First-principles data

H/O/TiN(111) with a full O layer on the next-layer N sites and an H:O ratio of 1:3, H sitting on O, Hf(NO3)4 adsorbed, 0.93 nm² cell, gas at 10 Pa by transition-state theory on rev-vdW-DF2//r2SCAN+rVV10 (remark: not checked against measurements; includes a rearrangement of the surface) → log10 of the equilibrium fractional coverage by the intact molecule, ignoring reactions (250 °C) -2.1
hydroxylated ZrO2(-111) in the monoclinic phase, with 4.5 bridging OH/nm², H2O adsorbed on a full inhibitor layer of aniline (bound by aniline + OH* → C6H6N* + H2O; 2.3 per nm²), 1.33 nm² cell, gas at 10 Pa by transition-state theory on rev-vdW-DF2//r2SCAN+rVV10 (remark: r2SCAN+rVV10 missed its lab check on layers' densities and losses) → log10 of the equilibrium fractional coverage by the intact molecule, ignoring reactions (250 °C) -4.7
amorphous Si3N4 with 4.3 NH2 and 4.3 NH per nm², 1,2,4-triazole adsorbed, 1.16 nm² cell, gas at 10 Pa by transition-state theory on optB88-vdW//r2SCAN+rVV10 (remark: not checked against measurements; one patch of a glass that a learned potential made; the slab has a lower form) → log10 of the equilibrium fractional coverage by the intact molecule, ignoring reactions (250 °C) -2.8
pristine Cu(111), bis(ethylcyclopentadienyl)ruthenium adsorbed on a full inhibitor layer of benzenethiol (bound by PhSH → C6H5S* + ½ H2; 5.4 per nm²), less one molecule per cell,, 1.48 nm² cell, gas at 10 Pa by transition-state theory on r2SCAN+rVV10 (remark: not checked against measurements; with estimated vibrations) → log10 of the equilibrium fractional coverage by the intact molecule, ignoring reactions (250 °C) -9.3
Si(100)-(2×1) with two H per dimer, one on each dimer atom, tetrakis(ethylmethylamido)hafnium adsorbed, 1.18 nm² cell, gas at 10 Pa by transition-state theory on HSE06-D3(BJ)//r2SCAN+rVV10 (remark: not checked against measurements) → log10 of the equilibrium fractional coverage by the intact molecule, ignoring reactions (250 °C) -7.3
methyl-functionalized amorphous SiO2 (model of SiOCH) with 2.8 Si-CH3/nm² and 1.4 OH/nm², butanethiol adsorbed, 1.45 nm² cell, gas at 10 Pa by transition-state theory on r2SCAN+rVV10 (remark: not checked against measurements; one patch of a glass that a learned potential made; the slab may have a lower form) → log10 of the equilibrium fractional coverage by the intact molecule, ignoring reactions (250 °C) -6.4
a-TiO2 with an OH site density of 4.1 sites/nm², H2 adsorbed on a full inhibitor layer of (dimethylamino)trimethylsilane (bound by SiMe3(NMe2) + H* → SiC3H9* + C2H7N; 3.4 per nm²), 1.46 nm² cell, gas at 10 Pa by transition-state theory on rev-vdW-DF2//r2SCAN+rVV10 (remark: r2SCAN+rVV10 missed its lab check on layers' densities and losses; one patch of a glass that a learned potential made) → log10 of the equilibrium fractional coverage by the intact molecule, ignoring reactions (250 °C) -8.3
bare Ru(0001), trichloro(cyclopentadienyl)hafnium adsorbed on a full inhibitor layer of (dimethylamino)trimethylsilane (bound by SiMe3(NMe2) → SiC5H14N* + ½ H2; 1.9 per nm²), less one molecule per cell,, 1.57 nm² cell, gas at 10 Pa by transition-state theory on r2SCAN+rVV10 (remark: not checked against measurements; with estimated vibrations) → log10 of the equilibrium fractional coverage by the intact molecule, ignoring reactions (250 °C) 0.0
amorphous Al2O3 with 7.2 OH per nm², bis(cyclopentadienyl)dihydridomolybdenum adsorbed on a full inhibitor layer of acetic acid (bound by AcOH + OH* → C2H3O2* + H2O; 5.4 per nm²), less one molecule per cell,, 1.11 nm² cell, gas at 10 Pa by transition-state theory on optB88-vdW//r2SCAN+rVV10 (remark: not checked against measurements; one patch of a glass that a learned potential made; the reference layer relaxed to a lower form; the slab has a lower form; with estimated vibrations) → log10 of the equilibrium fractional coverage by the intact molecule, ignoring reactions (250 °C) -4.5
a-HfO2 with an OH site density of 6.7 sites/nm², MoO2Cl2 adsorbed on a full inhibitor layer of butylphosphonic acid (bound by BuPO3H2 + OH* → PC4H10O3* + H2O; 3.3 per nm²), less one molecule per cell,, 1.19 nm² cell, gas at 10 Pa by transition-state theory on rev-vdW-DF2//r2SCAN+rVV10 (remark: not checked against measurements; one patch of a glass that a learned potential made; with estimated vibrations) → log10 of the equilibrium fractional coverage by the intact molecule, ignoring reactions (400 °C) -8.3
bare W(110), dicarbonyl(methylcyclopentadienyl)(nitrosyl)molybdenum adsorbed on a full inhibitor layer of butanethiol (bound by BuSH → C4H9* + S* + ½ H2; 2.7 per nm²), 1.48 nm² cell, gas at 10 Pa by transition-state theory on rev-vdW-DF2//r2SCAN+rVV10 (remark: not checked against measurements; with estimated vibrations) → log10 of the equilibrium fractional coverage by the intact molecule, ignoring reactions (250 °C) -8.2
pristine Mo(110), MoO2Cl2 adsorbed on a full inhibitor layer of 1,2,4-triazole (bound by triazole → C2H3N3*; 2.6 per nm²), 1.54 nm² cell, gas at 10 Pa by transition-state theory on r2SCAN+rVV10 (remark: not checked against measurements; with estimated vibrations) → log10 of the equilibrium fractional coverage by the intact molecule, ignoring reactions (400 °C) 0.0
bare C54-TiSi2(001), tricarbonyl(trimethylenemethane)ruthenium adsorbed on a full inhibitor layer of pyridine (bound by pyridine → C5H4N* + H*; 3.8 per nm²), 1.57 nm² cell, gas at 10 Pa by transition-state theory on optB88-vdW//r2SCAN+rVV10 (remark: not checked against measurements; the slab has a lower form; with estimated vibrations) → log10 of the equilibrium fractional coverage by the intact molecule, ignoring reactions (250 °C) -6.6
a-Ta2O5 with an OH site density of 4.7 sites/nm², MoO2Cl2 adsorbed on a full inhibitor layer of trimethoxy(propyl)silane (bound by Si(nPr)(OMe)3 + H* → SiC5H13O2* + CH4O; 1.6 per nm²), less one molecule per cell,, 1.27 nm² cell, gas at 10 Pa by transition-state theory on HSE06-D3(BJ)//r2SCAN+rVV10 (remark: not checked against measurements; one patch of a glass that a learned potential made; the slab has a lower form; with estimated vibrations) → log10 of the equilibrium fractional coverage by the intact molecule, ignoring reactions (400 °C) -4.0
2×1 reconstruction of the Si0.5Ge0.5 (100) surface terminated with one hydrogen per dimerized atom, Ge2H6 adsorbed, 1.22 nm² cell, gas at 10 Pa by transition-state theory on ωB97M-V//r2SCAN+rVV10 (remark: not checked against measurements; one random arrangement of the alloy) → log10 of the equilibrium fractional coverage by the intact molecule, ignoring reactions (250 °C) -7.7